DFT results

## C11H16Cl3N5Pd [No. 2]
r2SCAN+rVV10 results
nearest neighbours (H–Cl): 2.15 Å

## Ag7In4Mg [No. 2]
r2SCAN results
nearest neighbours (Ag–Ag): 2.77 Å
nearest neighbours (Mg–Ag): 2.77 Å
nearest neighbours (Ag–In): 2.83 Å